First-principles data

With PW91, we obtain for tetragonal LaYS2 [P4/mmm, #123] (remark: doubtful: it includes the strain energy of another functional's geometry) a mixing energy relative to LaS and YS in the Fm-3m structure of 46.63 meV atom⁻¹.